Computed values

At the PW91 level, ScGaAl2O6 (R3) (+1.5% uniaxial strain along [0001]) (remark: doubtful) shows a hole eff. mass (directional harmonic avg.) of 3.313 m0.

At the r2SCAN level, magnesium cobaltite (MgCo2O4) (#59) (biaxial ε_∥ = -1.2%, (100) plane) (remark: doubtful) shows a hole eff. mass (directional harmonic avg.) of 3.237 m0.

At the PBE level, B6Sb (#166) shows a hole eff. mass (directional harmonic avg.) of 0.527 m0.

According to PBEsol, TiWO5 (Pmc21) (remark: doubtful) has a hole eff. mass (directional harmonic avg.) of 3.685 m0.